Q: What does r2SCAN+rVV10 give for the point defect Si_{Al} (site 4 of 4) in tetragonal Ta2NbAl9 (I4/mmm, tetragonal) (1 of 36 replaced) (remark: doubtful: it includes the strain energy of another functional's geometry)?
A: The substitution energy E_sub is 0.5 eV.